compound & space group & case & theory & remark & highest zone-center phonon frequency [cm⁻¹] \\
\hline
Hg2SnGeBi3P & P1 & - & PET-MAD-S 1.6 (machine-learned potential) & without LO-TO splitting & 314 \\
trigonal CsLaZnF$_6$ & #149 & - & PET-MAD-S 1.6+D3(BJ) (machine-learned potential) & without LO-TO splitting & 422 \\
tetragonal CoFe$_2$Zn & #99 & - & MACE-MPA-0 (machine-learned potential) & without LO-TO splitting & 226 \\
hexagonal Mg$_6$CuGa$_2$ & #189 & - & SevenNet-l3i5 (machine-learned potential) & without LO-TO splitting & 221 \\
monoclinic Cs$_4$MgCdSn$_2$ & #12 & - & PBEsol & without LO-TO splitting & 286 \\
tetragonal ScCu$_5$Sb & #123 & - & PET-MAD-S 1.6 (machine-learned potential) & without LO-TO splitting & 270 \\
rhombohedral RbCd$_4$P$_2$Sb & #166 & - & PET-OMat-S (machine-learned potential) & without LO-TO splitting & 249 \\
C6H14O5 & C2 & - & PET-OMat-S+D3(BJ) (machine-learned potential) & without LO-TO splitting & 3212 \\
C7Cl5N & Pc & - & PET-MAD-S 1.6+D3(BJ) (machine-learned potential) & without LO-TO splitting & 2173 \\
triclinic Cr$_2$TaNb$_2$N$_5$ & #1 & - & PET-OMat-S (machine-learned potential) & without LO-TO splitting & 639 \\
rhombohedral Cd$_3$Hg$_5$Se$_4$Te$_4$ & #160 & - & PET-OMat-S (machine-learned potential) & without LO-TO splitting & 173 \\
C4H8N10O8 & P-1 & at 2 GPa & rVV10 & without LO-TO splitting & 3362 \\
C10H16N4O4 & P21/c & at 2 GPa & r²SCAN+D3(BJ) & without LO-TO splitting & 3252 \\
hexagonal LaInBi$_2$ & #191 & - & MACE-MPA-0 (machine-learned potential) & without LO-TO splitting & 177 \\
trigonal Co$_9$AgSn$_2$ & #164 & - & MACE-MPA-0 (machine-learned potential) & without LO-TO splitting & 217 \\
trigonal Pb$_2$Hg$_2$Se$_3$Te & #156 & - & PET-OMat-S (machine-learned potential) & without LO-TO splitting & 180 \\
BaPdBi2 & Cmcm & - & PET-MAD-S 1.6 (machine-learned potential) & without LO-TO splitting & 144 \\
rhombohedral LiNi$_2$IO$_6$ & #146 & - & PET-OMat-S (machine-learned potential) & without LO-TO splitting & 652 \\
hexagonal Ni$_{10}$CuPd & #187 & - & EAM (force field) & without LO-TO splitting & 300 \\
SrCa2Te3 & P-3m1 & - & PBEsol & without LO-TO splitting & 215 \\
Hf3V2In3 & Immm & - & PBEsol & without LO-TO splitting & 267 \\
monoclinic Ta$_2$Nb$_4$As$_3$N$_3$ & #8 & - & PET-OMAD-S (machine-learned potential) & without LO-TO splitting & 493 \\
Pb2Mg3S4Se & R3m & - & PET-MAD-S 1.6 (machine-learned potential) & without LO-TO splitting & 362 \\
tetragonal Mg$_2$Zn$_2$SeTe$_3$ & #115 & - & PBEsol & without LO-TO splitting & 309 \\
tetragonal CoPd$_5$Si$_3$ & #119 & - & r²SCAN & without LO-TO splitting & 377 \\
tetragonal Sc$_3$Ag$_2$In & #123 & - & PET-OMat-S (machine-learned potential) & without LO-TO splitting & 195 \\
monoclinic Co$_4$Ni$_3$Pd & #10 & - & EAM (force field) & without LO-TO splitting & 307 \\
tetragonal CaSn$_2$S$_3$ & #139 & - & PBEsol & without LO-TO splitting & 218 \\
monoclinic Ba$_2$SrIn$_2$As$_4$ & #12 & - & PET-OMat-S (machine-learned potential) & without LO-TO splitting & 193 \\
monoclinic Sb$_2$Ga$_2$SSe$_5$ & #8 & - & PET-MAD-S 1.6+D3(BJ) (machine-learned potential) & without LO-TO splitting & 240 \\
rhombohedral Pt$_2$Cu$_4$Al & #160 & - & EAM (force field) & without LO-TO splitting & 277 \\
rhombohedral Hg$_4$SnSe$_2$Te$_3$ & #160 & - & PET-OMAD-S (machine-learned potential) & without LO-TO splitting & 140 \\